First-principles data

r2SCAN predicts that orthorhombic MgY2S4 (space group Cmc2_1) (remark: without LO-TO splitting) has a highest-frequency Γ mode without LO–TO splitting of 342 1/cm.
HSE06 predicts that monoclinic Rb2SiS3 (space group C2/m) has an ion-clamped dielectric constant of 3.25, a refractive index of 1.80, a linear birefringence of 0.118, a below-gap reflectance of 0.082 and an α_el of 17.8 Å³ per formula unit.
r2SCAN gives orthorhombic NaLaC2O6 (space group Pmc2_1) a position of the strongest infrared absorption band of 1425 1/cm, an IR intensity of the most intense mode of 2702 km/mol, a total infrared intensity of 7607 km/mol and an ω_LO,max of 1560 1/cm.
r2SCAN gives tetragonal IrLaP (space group I4_1md) a centroid of the La-projected phonon DOS of 102 1/cm, a centroid of the Ir-projected phonon DOS of 91 1/cm and a centroid of the P-projected phonon DOS of 264 1/cm.
HSE06 gives the O 1s core level of tetragonal ordered Hf0.875Zr0.125O2 (space group I-4m2) a binding energy with respect to the top of the valence band of 526.38 eV.
r2SCAN predicts that rhombohedral CuAgF6 (space group R-3) has a √⟨u²⟩ per Cartesian component for Ag at 298 K of 0.075 Å, a √⟨u²⟩ per Cartesian component for Cu at 298 K of 0.075 Å and a √⟨u²⟩ per Cartesian component for F at 298 K of 0.110 Å.
r2SCAN predicts that monoclinic ScBiSr2O6 (space group P2_1/c) has an ion-clamped dielectric constant of 4.42, an ionic permittivity of 16.2, a refractive index of 2.10, a linear birefringence of 0.009, a below-gap reflectance of 0.126 and an α_el of 17.6 Å³ per formula unit.
r2SCAN gives rhombohedral Hf4CN3 (space group R-3m) (remark: without LO-TO splitting) a highest-frequency Γ mode without LO–TO splitting of 621 1/cm.
r2SCAN+SOC predicts that electrons in lucabindiite (KAs4O6Cl) has a maximum PF/τ at 300 K with a Seebeck coefficient of at least 100 μV/K in magnitude of 14 ×10¹⁰ W/(m K² s).
r2SCAN gives monoclinic ZnNaKP2O7 (space group P2_1/c) a vib. free energy (50 K) of 82 meV atom⁻¹, a vib. free energy (100 K) of 80 meV atom⁻¹, a vib. free energy (200 K) of 69 meV atom⁻¹, a vib. free energy (298 K) of 51 meV atom⁻¹, a vib. free energy (600 K) of -36 meV atom⁻¹ and a vib. free energy (1000 K) of -205 meV atom⁻¹.
r2SCAN predicts that monoclinic chromium(III) sulfide (space group P2_1/m) (at 600 K) has a third- to second-order force ratio F_3/F_2 in percent at classical thermal displacements of 22, a 4ph percentage of the scattering rate of heat-carrying modes of 7 and a percentage contribution of tunneling to thermal conductivity of 3.
r2SCAN+rVV10 predicts that rhombohedral SbSiSe3 (space group R-3) has a relative change in cell parameter a (%) for a relative volume change of 1% of 0.14 and a percentage lattice strain Δc/c at 1% volume dilatation of 0.72.
r2SCAN predicts that cubic SnIrMnTi (space group F-43m) (at 300 K) has a third- to second-order force ratio F_3/F_2 in percent at classical thermal displacements of 19, a 4ph percentage of the scattering rate of heat-carrying modes of 8 and a percentage contribution of tunneling to thermal conductivity of 9.
PBEsol gives orthorhombic MnLaSi2 (space group Cmcm) a Drude plasma frequency for carriers of each spin separately of 1.3 eV, a density of states at the Fermi level per spin of 0.44 per eV per atom, an electron–phonon coupling constant λ for each spin channel of 0.88 and a λ_tr (each spin) of 0.86.
r2SCAN+U+rVV10 gives hexagonal Cr2Cs3Cl9 (space group P6_3/mmc) an isochoric specific heat capacity (298 K) of 0.398 kJ/(kg K).
r2SCAN predicts that epsilon-Fe2N (space group P-31m) has a √⟨u²⟩ per Cartesian component for Fe at 0 K of 0.042 Å and a √⟨u²⟩ per Cartesian component for N at 0 K of 0.054 Å.
r2SCAN predicts that tetragonal Bi2GdO4I (space group P4/mmm) (at 300 K) has a phonon frequency at which cumulative κ_lat reaches 50% of the total of 58 1/cm and a phonon frequency at which cumulative κ_lat reaches 90% of the total of 256 1/cm.
r2SCAN gives K2NiF4-type strontium orthotitanate an isochoric specific heat capacity (298 K) of 0.499 kJ/(kg K).
r2SCAN+rVV10 and r2SCAN gives Sr14Sn3As12 (space group R3) (remark: signs depend on the cell's orientation) a d11 coefficient of 0.8 pC/N, a d14 coefficient of -0.6 pC/N, a d15 coefficient of -3.4 pC/N, a d22 coefficient of 2.4 pC/N, a d31 coefficient of 2.4 pC/N and a d33 coefficient of -10.2 pC/N.
r2SCAN+SOC gives holes in Lu2Sn2O7 (space group Fd-3m) a 600 K Seebeck coefficient when doped to 1e+18 carriers per cubic centimeter of 816 μV/K, a 600 K Seebeck coefficient when doped to 1e+19 carriers per cubic centimeter of 617 μV/K, a 600 K Seebeck coefficient when doped to 1e+20 carriers per cubic centimeter of 420 μV/K and a 600 K Seebeck coefficient when doped to 1e+21 carriers per cubic centimeter of 227 μV/K.
r2SCAN predicts that Ba2VO3(PO4) (space group Cm) (remark: has imaginary modes) has an ion-clamped dielectric constant of 2.99, a refractive index of 1.73, a linear birefringence of 0.033, a below-gap reflectance of 0.071, an α_el of 18.3 Å³ per formula unit and an ω_LO,max of 1122 1/cm.
r2SCAN+U predicts that pyrochlore V2Lu2O7 (remark: without LO-TO splitting) has a highest-frequency Γ mode without LO–TO splitting of 766 1/cm.
r2SCAN+rVV10 gives Cd4Te3S (space group Pmn21) (at 300 K) a single-grain lattice thermal conductivity κ_l (a axis, 100 nm grain) of 1.4 W/m-K, a lattice thermal conductivity along the b axis within a single 100 nm grain of 1.3 W/m-K and a lattice contribution to the thermal conductivity along c within one grain of size 100 nm of 1.5 W/m-K.
PBEsol+SOC predicts that ScNi4Sn (space group F-43m) has a SC gap of 0.029 meV, a λ_L of 82 nm, a coherence length in the superconducting state of 1300 nm, a Sommerfeld constant γ including the electron-phonon factor (1 + λ) of 13 mJ/(K² mol of formula units), a N(E_F) for both spins of 0.65 per eV per atom and a plasma energy ħω_p of 2.8 eV.